First-principles data

Q: What does HSE06 hybrid DFT give for Ga on Hf's site next to W on Hf's site in HfZrO4 (space group Pc) (polar orthorhombic phase, Hf and Zr in alternate (001) planes, charge 0, spin 1/2, about C1 symmetry, nucleus: Zr with 7 O at 2.06 to 2.27 Å, 3.39 Å from the atom with the most spin) (remark: not checked against measurements)?
A: The quadrupole coupling eQVzz/h of ⁹¹Zr is 30.8 MHz and the field-gradient asymmetry η is 0.60.

Task: estimate the r2SCAN on HSE06 geometries result for a pair made of a calcium-for-zirconium substitution and a tantalum-for-zirconium substitution in m-zirconium oxide (charge -2, spin 1/2, about C1 symmetry, nucleus: Zr with 7 O at 2.06 to 2.27 Å, 3.43 Å from the atom with the most spin) (remark: not checked against measurements).
Answer: quadrupole coupling eQVzz/h of ⁹¹Zr -23.1 MHz